Cl diffusion along the coincidence interface of Ir(111) with bcc Ta(110), domain matching at 6:5 surface unit cells, 19.5° twist, Ta carrying strains of 0.8% and -1.3% by DFT (r2SCAN) (remark: this method missed its lab check; an idealized interface; metastable, as the host can rebuild around the defect) -> energy of the pair of substitutional Cl and a vacancy on Ir sites above the most stable state of Cl there 0.00 eV